Calculated properties

The reaction Co* + 2 Cl* → Co vacancy + CoCl2(g) at a top Co atom (originally bonded to 5 Cl) on CoCl2(10-14) (1.49 nm² cell) was studied in rev-vdW-DF2//r2SCAN+rVV10 (remark: not checked against measurements), where its energy cost of releasing the etch product from the surface into the gas phase equals 2.12 eV.
The reaction Ni(OH)2* → Ni vacancy + Ni(OH)2(g) at a top Ni atom (originally bonded to 5 Cl) on NiCl2(10-14) (1.44 nm² cell) was studied in HSE06-D3(BJ)//r2SCAN+rVV10 (remark: not checked against measurements), where its energy cost of releasing the etch product from the surface into the gas phase equals 4.18 eV.
Within HSE06-D3(BJ)//r2SCAN+rVV10, the reaction Zn(py)* + 2 Cl* → Zn vacancy + ZnCl2(py)(g) (py = pyridine) at a top Zn atom (originally bonded to 4 Cl) on δ-phase ZnCl₂(100) (1.82 nm² cell) (remark: not checked against measurements) is found to have an energy cost of releasing the etch product from the surface into the gas phase of 2.33 eV.
The reaction Hf(OCH3)* + 3 F* → Hf vacancy + HfF3(OCH3)(g) at a top Hf atom (originally bonded to already come out onto the surface, 6.3 Å from its site, and has 6 F) on fluorinated monoclinic HfO2(-111), with 18.3 F per nm² (in a rebuilt form of the surface, 1.31 nm² cell) was studied in HSE06-D3(BJ)//r2SCAN+rVV10 (remark: not checked against measurements; includes a rearrangement of the surface; the surface has many rebuilt forms, and lower ones may exist; the surface is metastable, as it has a lower form), where its energy cost of releasing the etch product from the surface into the gas phase equals 2.89 eV.
The reaction Fe* + 2 Cl* → Fe vacancy + FeCl2(g) at a top Fe atom (originally bonded to 5 Cl) on FeCl₂(101̄4) facet (1.50 nm² cell) was studied in rev-vdW-DF2//r2SCAN+rVV10 (remark: not checked against measurements; includes a rearrangement of the surface; its electronic state is in doubt; the vacancy's form may be peculiar to r2SCAN+rVV10), where its energy cost of releasing the etch product from the surface into the gas phase equals 1.51 eV.
Within r2SCAN+rVV10, the reaction Al(acnac)3* + 3 H* (on O) → Al vacancy holding 3 H + Al(acnac)3(g) (acnac = 4-iminopent-2-en-2-olate) at a top Al atom (originally bonded to 3 O) on bare a-Al₂O₃ (1.11 nm² cell) (remark: not checked against measurements; a state may be metastable; crowded by its periodic images; one patch of a glass that a learned potential made) is found to have an energy cost of releasing the etch product from the surface into the gas phase of 2.69 eV.
The reaction Zn(SCH3)2* → Zn vacancy + Zn(SCH3)2(g) at a top Zn atom (originally bonded to 4 F and 1 O) on F-terminated wurtzite ZnO(101̄0) with 11.9 F/nm² (1.34 nm² cell) was studied in r2SCAN+rVV10 (remark: not checked against measurements; the surface is metastable, as it has a lower form), where its energy cost of releasing the etch product from the surface into the gas phase equals 3.22 eV.
Within HSE06-D3(BJ)//r2SCAN+rVV10, the reaction Zr(C2H5)3* + F* → Zr vacancy + ZrF(C2H5)3(g) at a top Zr atom (originally bonded to 6 F) on β-phase ZrF₄(100) (1.54 nm² cell) (remark: not checked against measurements) is found to have an energy cost of releasing the etch product from the surface into the gas phase of 2.18 eV.
Within ωB97M-V//r2SCAN+rVV10, the reaction Al(NMe3)* + 3 F* → AlF3(NMe3)(g) at the added Al atom (originally bonded to 5 F) on α-AlF₃(011̄2) with an added AlF₃ monomer (1.92 nm² cell) (remark: not checked against measurements; a state may be metastable) is found to have an energy cost of releasing the etch product from the surface into the gas phase of 2.53 eV.
The reaction La(THF)* + 3 Cl* → La vacancy + LaCl3(THF)(g) at a top La atom (originally bonded to 8 Cl) on LaCl₃(101̄0) facet (1.96 nm² cell) was studied in HSE06-D3(BJ)//r2SCAN+rVV10 (remark: not checked against measurements), where its energy cost of releasing the etch product from the surface into the gas phase equals 5.02 eV.
Within r2SCAN+rVV10, the reaction Cu(NMe3)* + 2 Cl* → Cu vacancy + CuCl2(NMe3)(g) at a top Cu atom (originally bonded to 4 Cl) on CuCl₂(001) facet (1.67 nm² cell) (remark: not checked against measurements; a lower magnetic state may exist; a state may be metastable) is found to have an energy cost of releasing the etch product from the surface into the gas phase of 2.42 eV.
Within RPBE//r2SCAN+rVV10, the reaction La(CO)2* + 3 F* → La vacancy + LaF3(CO)2(g) at a top La atom (originally bonded to 9 F) on LaF3(0001) (1.33 nm² cell) (remark: not checked against measurements; a state may be metastable) is found to have an energy cost of releasing the etch product from the surface into the gas phase of -0.62 eV.
Within r2SCAN+rVV10, the reaction Ga(acnac)3* + 3 H* (on O) → Ga vacancy holding 3 H + Ga(acnac)3(g) (acnac = 4-iminopent-2-en-2-olate) at a top Ga atom (originally bonded to 3 O) on bare β-Ga2O3(010) (1.37 nm² cell) (remark: not checked against measurements; a state may be metastable; crowded by its periodic images; the surface is metastable, as it has a lower form) is found to have an energy cost of releasing the etch product from the surface into the gas phase of 3.53 eV.
Within r2SCAN+rVV10, the reaction In(C2H5)3* → In vacancy + In(C2H5)3(g) at a top In atom (originally bonded to 3 O and 3 F) on In₂O₃(111) (bixbyite, Ia-3, fluorinated surface, 3.4 F/nm²) (1.78 nm² cell) (remark: not checked against measurements; a state may be metastable) is found to have an energy cost of releasing the etch product from the surface into the gas phase of 1.57 eV.
Within RPBE//r2SCAN+rVV10, the reaction Y(acac)3* + 3 H* (on O) → Y vacancy holding 3 H + Y(acac)3(g) at a top Y atom (originally bonded to 5 O) on clean Y₂O₃(111) slab with the bixbyite structure (1.94 nm² cell) (remark: not checked against measurements; a state may be metastable) is found to have an energy cost of releasing the etch product from the surface into the gas phase of 0.76 eV.
Within RPBE//r2SCAN+rVV10, the reaction Sn(CH3)* + 3 F* → Sn vacancy + SnF3(CH3)(g) at a top Sn atom (originally bonded to 5 O and 1 F) on fluorinated (110)-oriented rutile SnO₂ with a surface fluorine concentration of 9.3 atoms nm⁻² (1.29 nm² cell) (remark: not checked against measurements; a state may be metastable; sensitive to the slab's thickness) is found to have an energy cost of releasing the etch product from the surface into the gas phase of 2.33 eV.